DFT results

ordered Ba0.5Sr0.5Te in P4/mmm, no. 123
functional: PBEsol
ε(0): 13.1

fluorite-type SrCl2 in Fm-3m, no. 225
functional: PBEsol
ε(0): 7.8
experiment: static permittivity 9.2 (at 3.75 MHz)

NaLiNb2O6 in R3, no. 146
functional: PBEsol
ε(0): 40.3

Hf2ZrS4Se2 in C2/m, no. 12
functional: PBE+D3(BJ)
remark: doubtful
ε(0): 36.0

chalcopyrite CdSiAs2 in I-42d, no. 122
functional: r2SCAN
remark: doubtful
ε(0): 13.9

HfSnSi2O8 in I-4m2, no. 119
functional: PBEsol
ε(0): 11.8

Al5P4As in I-4
functional: PBE
ε(0): 10.7

wurtzite SnC
functional: PBEsol
remark: doubtful
ε(0): 13.6

ordered Cs0.5Rb0.5O in Imm2, no. 44
functional: PBEsol
ε(0): 6.9

PbMgSe2 in R-3m, no. 166
functional: PBE
remark: doubtful
ε(0): 50.5

B4 MgS
functional: PBEsol
ε(0): 6.7
experiment: MgS (rock salt, Fm-3m): static permittivity 11

ordered Sc0.5Ga0.5N in P3m1, no. 156
functional: PBEsol
ε(0): 12.3

ordered Mg0.5Zn0.5Se in P63mc, no. 186
functional: PBE
ε(0): 9.1

La2ScAlO6 in Cm
functional: PBEsol
ε(0): 12.8

ordered Na0.25Li0.75F in Pm-3m, no. 221
functional: r2SCAN
ε(0): 19.4

Ga4AsP3 in P-43m
functional: PBE
remark: doubtful
ε(0): 13.9

TaPO5 in P4/nmm, no. 129
functional: PBEsol
ε(0): 12.8

ordered Zr0.5Ti0.5O2 in I41md, no. 109
functional: PBEsol
ε(0): 230.8
experiment: Zr0.5Ti0.5O2 (Pbcn): static permittivity 43.1 (ceramic, cation-disordered, at 8.25 GHz)

Ga2AlN3 in Cm, no. 8
functional: r2SCAN+D3(BJ)
ε(0): 9.1

ordered BaI1.25Cl0.75 in Pm, no. 6
functional: LDA
ε(0): 8.7

AlBN2 in Pmc21, no. 26
functional: PBEsol
ε(0): 10.5

BaScAlB2O7 in R3
functional: PBE
ε(0): 6.6

Na5LiC6 in Imm2, no. 44
functional: r2SCAN
ε(0): 7.6

ordered ZnTe0.5S0.5 in P-4m2, no. 115
functional: PBEsol
remark: doubtful
ε(0): 11.0

Ti2Si2N4SO in Cm, no. 8
functional: PBE
ε(0): 15.4

vacancy-ordered double perovskite Rb2PtCl6 in Fm-3m
functional: PBEsol
ε(0): 6.4

ordered MgCl0.5Br1.5 in P2/m, no. 10
functional: PBE+D3(BJ)
ε(0): 6.0

GaAl2As3 in I-4m2, no. 119
functional: PBEsol
remark: doubtful
ε(0): 12.8

Cu3NbSe2S2 in Cmm2, no. 35
functional: r2SCAN+D3(BJ)-ATM
ε(0): 7.0

ordered Hf0.5Ti0.5O2 in I41/amd, no. 141
functional: PBEsol
ε(0): 23.7
experiment: Hf0.5Ti0.5O2 (phase not stated): static permittivity 34.6 (ceramic, furnace-cooled (low) form)

ordered Cs0.5Rb0.5Cl in P4/mmm, no. 123
functional: PBEsol
ε(0): 6.1

cubic BAs
functional: PBE
ε(0): 9.9